{"compound": "an O vacancy in amorphous InGaZnO4 of low density (5.24 g/cm³)", "system": "mean over samples", "method": "HISS + transition-state theory with r²SCAN prefactors", "remark": "a learned potential made the glass; not checked against measurements", "activation energy for defect diffusion (charge +2, 100–400 °C) [eV]": 1.84}
{"compound": "oxygen vacancy in amorphous indium–gallium–zinc oxide (In:Ga:Zn atomic ratio 2:1:1)", "system": "sample #6, 171 atoms", "method": "HSE06 (relaxed in HSE06) + transition-state theory with r²SCAN prefactors", "remark": "a learned potential made the glass; not checked against measurements", "activation energy for defect diffusion (charge +2, 100–400 °C) [eV]": 1.10, "log10 D0 (cm²/s), q = +2, 100–400 °C": -2.5}